DFT results

CrTaV2C4 [No. 12] (in the unit cell of V2TaMoC4) was studied in revPBE, where its theoretical band gap equals 0.00 eV.
cubic perovskite caesium cadmium fluoride [No. 221] ((111) in-plane biaxial strain of +3%, no out-of-plane cell relaxation) was studied in r²SCAN, where its theoretical band gap equals 3.94 eV.
Within RPBE, a nanosheet of MoSnS4 (-1% in-plane biaxial strain) is found to have a theoretical band gap of 0.00 eV.
Al10AgCuNb2Ta2 [No. 139] was studied in PBE, where its theoretical band gap equals 0.00 eV.
ordered Hf0.5Ti0.5S2 [No. 10] was studied in HSE06, where its theoretical band gap equals 0.79 eV.
ordered Sb2S0.5Te2.5 [No. 6] (+1.5% uniaxial strain parallel to [001]) was studied in PBE0, where its theoretical band gap equals 1.00 eV.
AgCuAl [Imm2] (on the lattice of NiCuAl) was studied in PBE, where its theoretical band gap equals 0.00 eV.
Within GW (G0W0@PBE), tetragonal perovskite barium metatitanate is found to have a theoretical band gap of 3.27 eV. In experiments on it, the band gap is 3.2 eV (undoped).